| Formula | Symmetry | Case | Method | Remark | Formation energy [eV] |
|---|---|---|---|---|---|
| WMo2S5Te | P3m1 | neutral W-on-Te antisite, 36-atom cell, from the pure elements | PET-OMat-S (machine-learned potential) | doubtful: it includes the strain energy of another functional's geometry | 3.59 |
| Nb4InTe4Se4 | F-43m | neutral Nb vacancy, 52-atom cell, from the pure elements | r2SCAN+SOC | doubtful: it includes the strain energy of another functional's geometry | 2.56 |
| Ir3PtAl4 | P4/mmm, no. 123 | neutral point defect H_i, 32-atom cell, from the pure elements | MACE-MPA-0 (machine-learned potential) | - | 1.07 |
| CaTiIr2Ge | I-4m2 | neutral Ti-on-Ca antisite, 25-atom cell, from the pure elements | r2SCAN+SOC | doubtful: it includes the strain energy of another functional's geometry | 1.17 |
| W3MoGe4Si4 | P4mm, no. 99 | neutral point defect Vac_Mo, 48-atom cell, from the pure elements | optB88-vdW | doubtful: it includes the strain energy of another functional's geometry | 2.92 |
| KAgRuCl6 | P312 | neutral Ag interstitial, 27-atom cell, from the pure elements | r2SCAN | - | -0.73 |
| Pd6Cu5Ge | Immm | neutral Pd-on-Cu antisite (next to 6 Cu and 8 Pd), 24-atom cell, from the pure elements | r2SCAN | - | 0.40 |
| Ga4Al3P3As4 | Cm, no. 8 | neutral point defect H_i, 28-atom cell, from the pure elements | r2SCAN | - | 1.92 |
| TiV3C2Ge2 | P3m1 | neutral V vacancy (site 3 of 3), 32-atom cell, from the pure elements | PBEsol | - | 3.48 |
| Ba3Mg2Cu2Sb4 | P-3m1, no. 164 | neutral point defect Vac_Sb (4-fold site), 44-atom cell, from the pure elements | PBEsol | - | 2.92 |
| In4Ga4Se5Te3 | Pm, no. 6 | neutral point defect Ga_In (site 1 of 4), 32-atom cell, from the pure elements | PBEsol+D3(BJ) | doubtful: it includes the strain energy of another functional's geometry | -0.01 |
| ScTiN | Pnma, no. 62 | neutral point defect Sc_Ti, 24-atom cell, from the pure elements | PBEsol | - | 0.16 |
| AgCu6In | P-6m2, no. 187 | neutral point defect Vac_Cu (site 2 of 2), 24-atom cell, from the pure elements | HSE06 | doubtful: it includes the strain energy of another functional's geometry | 0.71 |
| Fr3LuF6 | I4/m | neutral Fr vacancy (8-fold site), 30-atom cell, from the pure elements | r2SCAN | - | 6.16 |
| Al8PAs5Sb2 | Pm, no. 6 | neutral point defect Sb_As (site 4 of 5), 48-atom cell, from the pure elements | PBEsol | - | 0.74 |
| TaMo4Si3 | C2/c, no. 15 | neutral point defect Mo_Ta, 32-atom cell, from the pure elements | HSE06 | doubtful: it includes the strain energy of another functional's geometry | 0.08 |
| MgGa2Se2Te2 | P1, no. 1 | neutral point defect Vac_Ga (site 1 of 2), 35-atom cell, from the pure elements | HSE06 | doubtful: it includes the strain energy of another functional's geometry | 2.91 |
| MgZn7S5Se3 | P3m1 | neutral Se vacancy (site 2 of 3), 48-atom cell, from the pure elements | PBEsol | - | 3.03 |
| LiAgGa2S4 | I-4, no. 82 | neutral point defect Vac_Ag, 32-atom cell, from the pure elements | r2SCAN | - | 1.62 |
| Sr3Gd4O9 | R3, no. 146 | neutral point defect Vac_Sr (site 1 of 3), 32-atom cell, from the pure elements | HSE06 | doubtful: it includes the strain energy of another functional's geometry | 8.98 |
| LaRhSiN | P4/nmm, no. 129 | neutral point defect Vac_La, 32-atom cell, from the pure elements | MACE-MPA-0 (machine-learned potential) | - | 3.65 |
| In2AlN2As | P3m1, no. 156 | neutral point defect H_i, 24-atom cell, from the pure elements | r2SCAN+SOC | doubtful: it includes the strain energy of another functional's geometry | 0.70 |
| Ga2AlN2P | P3m1 | neutral N vacancy (next to 3 Al and 1 Ga), 24-atom cell, from the pure elements | TPSS | doubtful: it includes the strain energy of another functional's geometry | 4.12 |
| Fe4Co4Ni5 | I4/m, no. 87 | neutral point defect Vac_Fe, 26-atom cell, from the pure elements | r2SCAN | - | 1.90 |